Computed values

r²SCAN+rVV10 gives amorphous silicon-arsenic-selenium (23 at.% Si, 27 at.% As and 50 at.% Se) (remark: a learned potential made the glass; its conductivities tend to be high) a k_min(300 K) in the Cahill-Pohl model of 0.28 W/m-K, a Cahill-Pohl minimum thermal conductivity at high temperature of 0.28 W/m-K, a P-wave velocity V_P of 2.32 km/s and a shear wave velocity of 1.25 km/s.
r²SCAN+rVV10 gives a-La-Al-Hf-O (cation ratio La:Al:Hf = 35:33:32) (remark: a learned potential made the glass) a k_min(300 K) in the Cahill-Pohl model of 0.89 W/m-K, a Cahill-Pohl minimum thermal conductivity at high temperature of 0.99 W/m-K, a P-wave velocity V_P of 4.93 km/s and a shear wave velocity of 2.58 km/s.
r²SCAN+rVV10 gives amorphous germanium-tellurium-sulfur (35 at.% Ge, 34 at.% Te and 31 at.% S) (remark: a learned potential made the glass; its conductivities tend to be high) a k_min(300 K) in the Cahill-Pohl model of 0.30 W/m-K, a Cahill-Pohl minimum thermal conductivity at high temperature of 0.31 W/m-K, a P-wave velocity V_P of 2.53 km/s and a shear wave velocity of 1.42 km/s.
r²SCAN+rVV10 predicts that a-(Zr₀.₈₃Si₀.₁₇)O₂ (remark: a learned potential made the glass) has a k_min(300 K) in the Cahill-Pohl model of 1.1 W/m-K, a Cahill-Pohl minimum thermal conductivity at high temperature of 1.3 W/m-K, a P-wave velocity V_P of 6.03 km/s and a shear wave velocity of 3.10 km/s.
r²SCAN+rVV10 gives amorphous germanium-silicon-selenium (39 at.% Ge, 17 at.% Si and 44 at.% Se) (remark: a learned potential made the glass; its conductivities tend to be high) a k_min(300 K) in the Cahill-Pohl model of 0.42 W/m-K, a Cahill-Pohl minimum thermal conductivity at high temperature of 0.43 W/m-K, a P-wave velocity V_P of 3.18 km/s and a shear wave velocity of 1.82 km/s.
r²SCAN+rVV10 predicts that a-Al-P-Si-B-O (cation ratio Al:P:Si:B = 68:14:11:7) (remark: a learned potential made the glass) has a k_min(300 K) in the Cahill-Pohl model of 1.3 W/m-K, a Cahill-Pohl minimum thermal conductivity at high temperature of 1.5 W/m-K, a P-wave velocity V_P of 6.77 km/s and a shear wave velocity of 3.82 km/s.
r²SCAN+rVV10 predicts that amorphous tin-germanium-tellurium-selenium (13 at.% Sn, 48 at.% Ge, 23 at.% Te and 16 at.% Se) (remark: a learned potential made the glass; its conductivities tend to be high) has a k_min(300 K) in the Cahill-Pohl model of 0.38 W/m-K, a Cahill-Pohl minimum thermal conductivity at high temperature of 0.39 W/m-K, a P-wave velocity V_P of 3.03 km/s and a shear wave velocity of 1.71 km/s.
r²SCAN+rVV10 gives amorphous Ge43Te57 (remark: a learned potential made the glass; its conductivities tend to be high) a k_min(300 K) in the Cahill-Pohl model of 0.29 W/m-K, a Cahill-Pohl minimum thermal conductivity at high temperature of 0.29 W/m-K, a P-wave velocity V_P of 2.49 km/s and a shear wave velocity of 1.38 km/s.